{"formula": "AlRu", "sg": "Pm-3m", "case": "randomly distributed substitutional Ag on Ru sites, Ru-site fraction 6%, overall site fraction 2.8/100, no phonons, direction-averaged", "xc": "LDA + Kubo-Greenwood on PBEsol geometries", "residual resistivity ρ0 [micro-ohm cm]": 10.8, "residual resistivity per unit defect concentration [μΩ cm per % of sites]": 3.8}